{"compound": "ZnHf5Te2", "space_group": "I4/mcm, #140", "method": "r2SCAN+rVV10", "density [g/cm3]": 12.45, "energy relative to competing phases [meV atom⁻¹]": 49, "E_coh [eV per atom]": 5.49, "total density of states (TDOS) at E_F [per eV per atom]": 0.52}
{"compound": "SbBO3", "space_group": "P2_12_12_1, #19", "method": "r2SCAN+rVV10", "density [g/cm3]": 4.65, "energy relative to competing phases [meV atom⁻¹]": 62, "E_coh [eV per atom]": 5.50}
{"compound": "MoAlO4", "space_group": "C2/m, #12", "method": "r²SCAN", "density [g/cm3]": 5.26, "energy relative to competing phases [meV atom⁻¹]": 1, "E_coh [eV per atom]": 6.04}
{"compound": "OsOCl3", "space_group": "P4_2/mnm, #136", "method": "r2SCAN+rVV10", "density [g/cm3]": 5.03, "energy relative to competing phases [meV atom⁻¹]": -32, "E_coh [eV per atom]": 3.89}
{"compound": "KLaO2", "space_group": "R-3m", "method": "r²SCAN", "density [g/cm3]": 4.69, "energy relative to competing phases [meV atom⁻¹]": -126, "E_coh [eV per atom]": 5.48, "expt.": "density 4.68 g/cm³ (α-NaFeO2 type, powder, directly measured, not X-ray density)"}
{"compound": "Y3PS3", "space_group": "R3c, #161", "method": "r2SCAN+rVV10", "density [g/cm3]": 4.50, "energy relative to competing phases [meV atom⁻¹]": 45, "E_coh [eV per atom]": 5.91}
{"compound": "BOF", "space_group": "P2_1, #4", "method": "r2SCAN+rVV10", "density [g/cm3]": 2.29, "energy relative to competing phases [meV atom⁻¹]": 23, "E_coh [eV per atom]": 6.10}
{"compound": "V5IrSi2", "space_group": "C2", "method": "r²SCAN", "density [g/cm3]": 8.13, "energy relative to competing phases [meV atom⁻¹]": 37, "E_coh [eV per atom]": 5.59, "total density of states (TDOS) at E_F [per eV per atom]": 0.60}
{"compound": "VTbO4", "space_group": "I4_1/amd, #141", "method": "PBE", "density [g/cm3]": 5.50, "energy relative to competing phases [meV atom⁻¹]": -208}
{"compound": "K2Li2Mg3H10", "space_group": "I4/mmm", "method": "PBEsol", "density [g/cm3]": 1.52}
{"compound": "LaMn3Ni2", "space_group": "P6/mmm", "method": "r²SCAN", "density [g/cm3]": 6.96, "energy relative to competing phases [meV atom⁻¹]": 0, "E_coh [eV per atom]": 4.03, "total density of states (TDOS) at E_F [per eV per atom]": 0.58}
{"compound": "NiFeLiGe", "space_group": "F-43m, #216", "method": "r²SCAN", "density [g/cm3]": 6.77, "E_coh [eV per atom]": 3.83, "total density of states (TDOS) at E_F [per eV per atom]": 0.192}